Simulation summary

Calculations on ordered Zr0.5Ti0.5Te2 in P2/m (under uniaxial strain of +1% in the [001] direction) with rev-vdW-DF2 yield a V/N of 28.3 A^3/atom.